Formula; Case; Functional; Remark; min E_seg vs. interstitial solute in bulk Cu (E_seg < 0: segregation favored) [eV]
C at the coincidence interface of Cu(111) with C-terminated 3C-SiC(-1-1-1); area per solute 0.72 nm², supercell with 13:9 surface cells, rotation angle 13.9°, in-plane strains in SiC of -1.4% and -1.4%; RPBE; "not checked against measurements; an idealized interface, with no sites tried inside the SiC"; -0.63
H at the coincidence interface of Cu(111) with W(110); one solute atom per 1.11 nm², matched at 10:8 surface cells, rotated by 5.3°, W strained by -0.3% and -2.3%; RPBE; "not checked against measurements; an idealized interface, with no sites tried inside the W"; -0.36